1. baddeleyite (zirconia), Fe replacing Zr (Fe_Zr), Δμi = 0 for all elements, relative to the elemental phases: rev-vdW-DF2 with HSE06 band edges (remark: not checked against measurements) formation energy with Fermi level in mid gap 7.42 eV, most stable charge with Fermi level in mid gap -1 e
2. carbon (C) (No. 227), N substitutional (N_C), Δμi = 0 for all elements, relative to the elemental phases: hybrid DFT (HSE06) (remark: not checked against measurements) formation energy with Fermi level in mid gap 3.20 eV, most stable charge with Fermi level in mid gap 1 e, formation energy with Fermi level at valence band top (charge +1) 0.55 eV, formation energy with Fermi level at valence band top (charge 0) 4.00 eV, formation energy with Fermi level at valence band top (charge -1) 8.54 eV
3. wurtzite AlN (P63mc), Mg on Al's site, with the pure elements as reservoirs: hybrid DFT (HSE06) (remark: not checked against measurements) formation energy with Fermi level in mid gap 1.84 eV, most stable charge with Fermi level in mid gap -1 e, formation energy with Fermi level at valence band top (charge 0) 3.97 eV, formation energy with Fermi level at valence band top (charge -1) 4.64 eV
4. α-beryllium oxide, Ru replacing Be (Ru_Be), Δμi = 0 for all elements, relative to the elemental phases: rev-vdW-DF2 with HSE06 band edges (remark: not converged with the cell's size; not checked against measurements) formation energy with Fermi level in mid gap 9.97 eV, most stable charge with Fermi level in mid gap 0.00 e